Computed values

Compound & Space group & System & Theory & Result \\
\hline
TaSiP & P4/nmm & - & r2SCAN & calculated band gap with spin-orbit coupling 0.00 eV \\
monoclinic LiBaCrF6 (lithium barium chromium fluoride) & P21/c & - & r2SCAN+U shifted to the HSE06 gap & refractive index at 589 nm (along b) 1.52; refractive index at 589 nm (at 19° from a) 1.52; refractive index at 589 nm (at 18° from c) 1.53 \\
monoclinic TiSeS & P21/m & - & HSE06 & calculated least direct gap 0.43 eV; calculated band gap with spin-orbit coupling 0.07 eV; calculated least direct gap with spin-orbit coupling 0.36 eV \\
orthorhombic Sc-Pt-In compound Sc3Pt4In4 & Immm & - & r2SCAN & interband ε2 (3 eV) 11; interband ε2 (5 eV) 8.7 \\
monoclinic HfZrTiNi4As4 & Pm & - & r2SCAN & formation energy -0.81 eV/atom \\
ScMg2Cu & I4/mmm & - & r2SCAN & volume 19.5 Å³/atom \\
monoclinic Sc2NiPtSb2 (scandium nickel platinum antimonide) & Pm & - & r2SCAN & energy above hull 14 meV/atom; cohesive energy 5.05 eV/atom; density 8.09 g/cm³; formation energy with spin-orbit coupling -1.123 eV/atom \\
orthorhombic Rh6Cu5Sb (rhodium copper antimonide) & Cmmm & - & r2SCAN & field gradient Vzz (Sb) -2.79 ×10²¹ V/m²; field gradient's asymmetry (Sb) 0.52; quadrupole coupling size (Sb) 36.6 MHz; highest NQR line (Sb) 10.5 MHz \\
orthorhombic Mg2NiRuAs2 (magnesium nickel ruthenium arsenide) & Ibam & 99Ru Mössbauer spectrum & r2SCAN & isomer shift against Ru metal (Ru) -0.56 mm/s; quadrupole coupling (Ru) 0.14 mm/s; field gradient Vzz (Ru) 1.86 ×10²¹ V/m²; field gradient's asymmetry (Ru) 0.84 \\
orthorhombic Ti-Ta-Nb compound Ti2TaNb & Cmcm & - & r2SCAN & nearest neighbours (Nb–Nb) 2.73 Å; nearest neighbours (Ta–Nb) 2.78 Å; nearest neighbours (Ti–Ti) 2.78 Å \\
monoclinic Ba2BiTaO6 & - & - & r2SCAN & formation energy -2.77 eV/atom \\
tetragonal PuZrH4 (plutonium zirconium hydride) & P4/mmm & - & r2SCAN & magnetic moment 0.00 μB/atom \\
tetragonal Nb-Mo-Al compound Nb14MoAl & P4/mmm & - & r2SCAN & formation energy -0.05 eV/atom \\
trigonal Ni2Ga2Ge (nickel gallium germanide) & P-3m1 & - & r2SCAN & shear modulus 66.2 GPa; Young's modulus 170 GPa; Poisson ratio 0.29; density 7.99 g/cm³; hydrostatic bulk modulus 132 GPa; universal anisotropy index 0.19 \\
monoclinic CdInF3 (cadmium indium fluoride) & C2/m & - & r2SCAN+rVV10 & hole mass (along b) 0.44 m_e; hole mass (at 4° from a) 0.81 m_e; hole mass (at 4° from the normal to the ab plane) 6.7 m_e \\
orthorhombic Na3LiAt4 & Cmmm & - & r2SCAN + SOC & r2SCAN gap with the coupling 2.40 eV \\
rhombohedral La-Y-Rh compound LaY2Rh9 & R-3m & - & r2SCAN & mean Bader basin volume (La) 19.6 Å³; mean Bader basin volume (Y) 14.6 Å³; mean Bader basin volume (Rh) 17.8 Å³ \\
hexagonal Ta7Ir6B8 (tantalum iridium boride) & P6/m & - & r2SCAN & states at the Fermi level per eV per atom of its element (Ta 5d) 0.47; states at the Fermi level per eV per atom of its element (Ir 5d) 0.44; states at the Fermi level per eV per atom of its element (B 2p) 0.092 \\
C16H20Br4CdN6O8 & P-1 & - & r2SCAN+rVV10 & volume 11.0 Å³/atom \\
monoclinic Ag2SiF7 & C2/c & - & HSE06 & calculated band gap 1.34 eV \\
Pd3Au2Sn2 & C2/m & - & r2SCAN & mean Bader basin volume (Pd) 16.5 Å³; mean Bader basin volume (Au) 19.8 Å³; mean Bader basin volume (Sn) 16.8 Å³ \\
rhombohedral AgTaF6 (silver tantalum fluoride) & R-3 & - & r2SCAN & electron mass (in the ab plane) 4.6 m_e; electron mass (along c) 3.6 m_e \\
tetragonal SrMgCuSi2 (strontium magnesium copper silicide) & I-4m2 & - & r2SCAN & interband ε2 (0.5 eV) 6.1; interband ε2 (0.75 eV) 8.8; interband ε2 (1 eV) 7.3; interband ε2 (1.25 eV) 9.0; interband ε2 (1.5 eV) 14; interband ε2 (2 eV) 14 \\
monoclinic Ca-Mg-Au compound CaMg5Au6 & P2/m & - & r2SCAN & electrons per atom (filled shells, Au 5d) 9.8; band centre from the Fermi level (filled shells, Au 5d) -4.94 eV \\
orthorhombic Sc-Ta-Pd-Sn compound ScTaPd2Sn2 & Pmn21 & - & r2SCAN & bulk modulus 129 GPa \\
monoclinic Y-Pt-In compound YPt2In & P21/m & - & r2SCAN & states at Fermi level with spin-orbit coupling 0.45 per eV per atom \\
tetragonal SrAgAs (strontium silver arsenide) & I41md & - & r2SCAN+rVV10 & absorption of a small sphere in water (400 to 700 nm) 12 μm²/μm³; absorption of a small sphere in water (700 to 1350 nm) 1.7 μm²/μm³ \\
La2Rh3IrGa4 & P-4m2 & - & r2SCAN & mean interband ε2 from 800 to 2500 nm 39 \\
monoclinic Hf2TaSe6 (hafnium tantalum selenide) & C2/m & - & r2SCAN+rVV10 & colour CIELAB (L*) 71; colour CIELAB (a*) -5; colour CIELAB (b*) 18; colour CIELAB (C*) 18 \\
monoclinic Na2BiAtO6 & P21/c & - & r2SCAN shifted to the HSE06 gap & refractive index at 589 nm (nearly perpendicular to the bc plane) 3.43; refractive index at 589 nm (at 10° from c) 3.74; refractive index at 589 nm (along b) 3.87 \\
rhombohedral Ra2AsBr & R-3m & - & r2SCAN+rVV10 & electron effective mass 0.46 m_e \\
monoclinic Ca-Cu-Sn compound Ca6Cu2Sn7 & C2/m & - & r2SCAN & absorption of a small sphere in water (400 to 700 nm) 16 μm²/μm³; absorption of a small sphere in water (700 to 1350 nm) 7.2 μm²/μm³ \\